{"compound": "a 5-atom Ti cluster on Mo(110)", "system": "lowest flat-lying form", "method": "r2SCAN+rVV10", "shortest Ti-Ti distance within the cluster [Å]": 2.78, "shortest distance to a surface Mo atom [Å]": 2.53, "net Bader charge on the cluster [e]": 3.04, "net Hirshfeld spin moment on the cluster [μB]": 1.4, "adhesion energy against the free cluster frozen in this shape (positive if bound) [eV]": 18.41}
{"compound": "cluster of 4 Ti atoms on adsorbate-free Si(100) in the p(2×2) buckled-dimer reconstruction", "system": "lowest-energy flat-lying configuration", "method": "r2SCAN+rVV10", "remark": "may include a change of the surface itself; an atom lies within the surface; the flat form isn't level", "shortest Ti-Ti distance within the cluster [Å]": 2.69, "shortest distance to a surface Si atom [Å]": 2.42, "net Hirshfeld spin moment on the cluster [μB]": 1.4, "adhesion energy against the free cluster frozen in this shape (positive if bound) [eV]": 15.73}
{"compound": "ZrN(100)-supported Ti_3 cluster (bare support)", "system": "lowest-energy flat-lying configuration", "method": "r2SCAN+rVV10", "shortest Ti-Ti distance within the cluster [Å]": 2.74, "shortest distance to a surface N atom [Å]": 1.95, "net Bader charge on the cluster [e]": 0.80, "net Hirshfeld spin moment on the cluster [μB]": 3.3, "adhesion energy against the free cluster frozen in this shape (positive if bound) [eV]": 8.80}
{"compound": "GaN(10-10)-supported Ti_6 cluster (bare support)", "system": "most stable 3D or vertical isomer", "method": "r2SCAN+rVV10", "shortest Ti-Ti distance within the cluster [Å]": 2.65, "shortest distance to a surface N atom [Å]": 1.84, "net Bader charge on the cluster [e]": 4.86, "net Hirshfeld spin moment on the cluster [μB]": 5.6, "adhesion energy against the free cluster frozen in this shape (positive if bound) [eV]": 17.24}